C-type yttrium oxide, Co atom occupying an Y lattice site (Co_Y), Y site with O coordination number 6 and average bond distance 2.28 Å, supercell moment 5 μB for charge +3, 6 μB for charge +2 by DD-r2SCAN (remark: the same atoms are lower as another defect; may be a broken-symmetry spin state; the spin is unsure) → total mass-weighted distortion ΔQ (+3/+2) 2.89 amu^½ Å, peak atomic displacement for the +3/+2 charge-state pair 0.20 Å
bare monoclinic ZrO2(-111), surface Zr atom (bonded to 6 O, and to O of the adsorbate; 1.1 Å below the adsorbate-free surface's top heavy atom) beside intact adsorbed SiMe3(OMe), coverage 0.75 per nm² by r2SCAN ΔSCF on r2SCAN+rVV10 geometries (remark: its lab check passed, but had no case like this; its calibration, in a metal, may not carry over; at best metastable, as a reacted form is lower; less sure for a transition metal in a compound) → binding energy Eb of the zirconium 3d5/2 level with respect to the vacuum level of the surface without adsorbates (calibrated to one measured line) 187.01 eV
atomic Cl adlayer on Al-terminated Ni2Al3(10-11), in-plane cell area 1.21 nm² by rev-vdW-DF2 (remark: the surface itself rearranges; at best metastable in rev-vdW-DF2; may be far too high, as forms that rebuild the surface were set aside) → work function at a coverage of 12.4 per nm² 5.53 eV, Bader net charge per adsorbed species (mean) at 12.4/nm² -0.82 e
InAl3P4 [P-43m], La on Al's site, an ordered alloy by G0W0@r2SCAN + r2SCAN relaxation energies (remark: less sure for a partly filled d or f shell; the host's gap may be too narrow; not converged with the cell's size; not checked against measurements) → trap level Et − Ev (+1/0) 0.08 eV
cubic indium oxide, Tc atom occupying an In lattice site (Tc_In), In site with 6 O ligands, mean bond length 2.18 Å, net spin moment 2 μB when the charge is +2 and 3 μB when it is +1, metastable geometry at charge +2 by HSE06 (remark: the host also self-traps holes; such energies were too low in their lab check) → optical ionization energy (vertical) for hole detrapping from charge +2 1.82 eV
TiO2:Ce (rutile, 1 Ce_Ti in 16 f.u.), Cm phase, relaxed to zero stress by r2SCAN+rVV10 (remark: not checked against measurements; the rutile cell can't hold a distortion that may lower it) → effective coordination number (ECoN) of Ce 6, largest cerium shift from the ideal position 0.18 Å, largest oxygen shift from the ideal position 0.33 Å
SiC (silicon carbide) [F-43m], interstitial F at the full screw dislocation core, Burgers vector 1/2⟨110⟩, line along ⟨110⟩, core structure: glide set, reconstructed with a double period, one defect per 12.3 Å of line by HSE06 on r2SCAN geometries (remark: the same calculation in r2SCAN missed its lab check in Si) → segregation energy to the dislocation with EF at VBM + 0.49 eV, sign chosen so that positive means attraction 6.11 eV, segregation energy to the dislocation with EF at VBM + 2.23 eV, sign chosen so that positive means attraction 3.96 eV
a-Ga-Zn-O (cation ratio Ga:Zn = 2:1), O atom (neighbours Ga at 1.88 Å (which has 4 O), Ga at 1.91 Å (4 O), Zn at 1.93 Å (3 O); 2.98 Å from the defect) at an O vacancy (charge +2; the missing O was bonded to 2 Ga and 1 Zn; nearest metals Zn at 2.6 Å, Zn at 3.0 Å, Ga at 3.1 Å, Ga at 3.2 Å and Ga at 3.6 Å), convolved with a 1 eV broadening function, energies calibrated on the observed peak of ZnO by r2SCAN with half a core hole (remark: not checked against measurements; a learned potential made the glass) → σ_peak (O K-edge absorption, 1st of 3 peaks) 1.30 Mb, σ_peak (O K-edge, 2nd of 3 peaks) 1.16 Mb, oxygen K-edge X-ray absorption cross section at peak 3 of 3 0.58 Mb
lone Ni ad-atom on Au(100) by r2SCAN+rVV10 (remark: this method missed its lab check on barriers) → lowest-barrier direction's hop activation energy 0.963 eV, energy barrier for the exchange mechanism with a surface atom 0.265 eV
S vacancy near the interface of amorphous SiO2 on single-layer MoS2, z = 1.5 Å into the ML MoS2 from interface 2, site with 3 Mo nearest neighbours by HSE06+D3(BJ) (remark: one site in one model; one charge is only metastable; a nearby site is lower; the defect moves or rebonds away from this site; includes a wider rearrangement of the stack; not converged with the cell's size; a broken-symmetry spin state; this method missed its lab check) → mass-weighted distortion ΔQ (-1/-2) 19.5 amu^½ Å
Si(100)-(2×1), with one F on each dimer atom, N atom (in C9H17N2Zr; bonded to 2 C and Zr; one of 2 alike) of reacted ZrCp(NMe2)3 (split into C9H17FN2Zr (with F from the slab, on F) and C2H6N (on Si)), coverage 0.85 per nm² by r2SCAN ΔSCF on r2SCAN+rVV10 geometries (remark: its lab check passed, but had no case like this; other products may be lower) → binding energy Eb of the nitrogen 1s level with respect to the vacuum level of the surface without adsorbates (calibrated to one measured line) 403.19 eV
SiO2/4H-SiC(11-20) stack, C atom (bonded to 3 C at 1.56 to 1.57 Å; 0.5 Å from the defect's centre; 2.7 Å into the 4H-SiC from the interface) at a Si vacancy (charge +1; spin moment 1 μB; 2.2 Å into the 4H-SiC from the interface) in a stack by HSE06 (remark: one small model of the interface; includes a wider rearrangement of the stack; atoms move off their sites) → ground-state IAO charge of C -0.04 e